{"formula": "ordered InTe0.5Se0.5", "sg": "R3m", "case": "two-dimensional crystal, 3L", "xc": "optB86b-vdW", "computed minimum direct band gap [eV]": 0.591}